First-principles data

| compound | space group | method | magnetic moment per atom [μB per atom] |
|---|---|---|---|
| Mn5(SO4)(OH)8 | P-1 | r²SCAN+U | 0.00 |
| Sr2YPuO6 | P21/c | DFT (r2SCAN) | 0.00 |
| Mg-Ni-Pt compound MgNiPt2 | I4/mmm, tetragonal | DFT (r2SCAN) | 0.34 |
| Li5VO4 | P-1 | r²SCAN+U | 0.00 |
| Cu3GeO4 | Pmn21, orthorhombic | r²SCAN+U | 0.12 |
| Y6MgZn | I4/mmm | DFT (r2SCAN) | 0.00 |
| Mg2CrB6 (magnesium chromium boride) | Pbam, orthorhombic | DFT (r2SCAN) | 0.00 |
| Ag2CoF5 (silver cobalt fluoride) | Pbam, orthorhombic | r²SCAN+U+rVV10 | 0.50 |
| VO(SeO4) | C2/c, monoclinic | DFT (r2SCAN) | 0.00 |
| MnFe(PO4)2 | Pmn21, orthorhombic | r²SCAN+U | 0.00 |
| Cr3NiP4 (chromium nickel phosphide) | Pm, monoclinic | DFT (r2SCAN) | 0.00 |
| Sc-Fe-Ir compound Sc2Fe3Ir | R-3m, rhombohedral | DFT (r2SCAN) | 1.10 |
| Na4PbCe3S8 (sodium lead cerium sulfide) | R-3m, rhombohedral | DFT (r2SCAN) | 0.04 |
| GdPd2Si | Pnma | DFT (r2SCAN) | 1.81 |
| CsIrV2O8 | P-3 | DFT (r2SCAN) | 0.17 |
| CaY3Ir | P21/m | DFT (r2SCAN) | 0.12 |
| NaCu2O2 | Pnma | DFT (r2SCAN) | 0.00 |
| KAgPu2Cl8 (potassium silver plutonium chloride) | P2/m, monoclinic | r²SCAN+U | 0.00 |
| Rb2PbPu3O12 (rubidium lead plutonium oxide) | P-1, triclinic | r²SCAN+U | 0.11 |
| Ti-Cr-Fe compound TiCrFe | Amm2, orthorhombic | DFT (r2SCAN) | 0.48 |
| Cr2CAs | P63/mmc, hexagonal | DFT (r2SCAN) | 0.00 |
| Ba2Zn(P3O9)2(O2)5 | C2/c, monoclinic | DFT (r2SCAN) | 0.27 |
| CaMnCoP2 (calcium manganese cobalt phosphide) | I-4m2, tetragonal | DFT (r2SCAN) | 0.37 |
| Cs2BiCu3F12 | R-3m | r²SCAN+U | 0.00 |